Computed values

Calculations on Zr migration by the vacancy mechanism in IrAl [Pm-3m] (on Al's site, paired with a vacancy of Al) with r2SCAN (remark: not checked against measurements; the ideal crystal is unstable in this method; activation energies built on it missed their lab check) yield a 3D migration barrier of 3.23 eV and an energy of the highest solute–vacancy exchange transition state above the lowest-energy solute–vacancy pair of 3.23 eV.

Calculations on fluorine trapped by the ruthenium vacancy in TiRu [Pm-3m, #221] (F coordination: 1 Ru + 4 Ti, incl. E_f(V_Ru) vs. elemental Ru, F source: HF, H₂ released) with r2SCAN (remark: not checked against measurements) yield a solution energy E_sol excluding zero-point energy of 2.76 eV and a ZPE-corrected solution energy of 2.70 eV.